DFT results

r2SCAN+D3(BJ) predicts that the Ti2PdN(11-20) surface (R-3m, No. 166) (film 7.3 angstroms in thickness) has a work function of 3.48 eV.
HSE06 gives the Mg2GeO4(1 1 0) surface (Pbam, No. 55) (film 8.9 angstroms in thickness) a surface energy of 1.79 J/m².
HSE06 gives Cd2Zn3S5 (Cm, No. 8) a shortest distance between two atoms of 2.335 Å.
vdW-DF3-opt2 gives germanium incorporated on the indium sublattice (next to 3 As and 1 P) in In2Ga3P2As3 (Cm, No. 8) (1 out of 6) (remark: doubtful: it includes the strain energy of another functional's geometry) a substitution energy of 0.63 eV.
PBEsol+DMFT predicts that a (110) film of WMoGe4 (about 9 Å thick) has a largest lasting moment of a d shell in the paramagnet of 0.181 μB, a largest instantaneous moment of a d shell of 1.788 μB and a mass enhancement of the quasiparticles of 1.058.
HSE06 predicts that SnGeSTe (Pm, No. 6) has a calculated smallest direct gap of 1.070 eV and a hole mass (harmonic mean over directions) of 0.253 m_e.
HSE06 predicts that La2Ni2O5 (P42/m, No. 84) has a volume of 13.1 Å³ per atom.
HSE06 gives a neutral silver monovacancy in MgAgCu2 (I-4m2, No. 119) (pure-element reservoirs, 32-atom supercell) (remark: doubtful: it includes the strain energy of another functional's geometry) a formation energy of 0.86 eV.
PBEsol gives Sn substituting for Al (site 1 of 2) in Al4AsSb3 (I-42m) (1 in 16) a calculated widest gap near the Fermi level of 0.534 eV and a calculated gap between filled and empty levels of 0.000 eV.
r2SCAN predicts that a (100) slab of RuRh3 (thickness ≈ 8 Å, Fe substituted for the outermost Ru) has a work function of 4.88 eV.
r2SCAN+rVV10 gives the (110) surface of YScZnIn (F-43m) (10.0 Å film) a work function of 3.91 eV.
PBEsol gives a neutral palladium monovacancy (site 4 of 4) in Pd9Au2Ag (P4/mmm, No. 123) (24-site supercell) a density of states within about 0.4 eV of the Fermi level of 1.261 states/eV per atom.